Computed values

CdTeMoO6, sheet by r2SCAN -> ionization energy 8.33 eV
BiSbSeTe2, sheet, +3.2% uniaxial strain in its plane, at right angles to a shortest lattice vector, other dimensions held by PBE (remark: doubtful) -> ionization energy 5.33 eV
HfZrP2ICl, sheet by r2SCAN -> ionization energy 5.80 eV
HfSe2, sheet by rVV10 -> ionization energy 5.71 eV
SnGe3Se4, free-standing 2D crystal, +0.8% biaxial strain in its plane by HSE06@PBE (remark: doubtful) -> ionization energy 4.79 eV
GaSe, free-standing 2D crystal, on the lattice of GaTe by HSE06@PBE -> ionization energy 6.00 eV
SnSSe, sheet by PBE (remark: doubtful) -> ionization energy 6.07 eV
ZrSSe, sheet by r2SCAN (remark: doubtful) -> ionization energy 5.96 eV